{"compound": "HfF4 adsorbed on amorphous SiO2 with 4.1 Si-CH3 per nm²", "system": "coverage 0.69 per nm², intact", "method": "r²SCAN+rVV10", "remark": "not checked against measurements; one small patch, and a learned potential made the glass", "adsorption energy, defined as E(adsorbate/surface) − E(surface) − E(free adsorbate) [eV]": -1.01}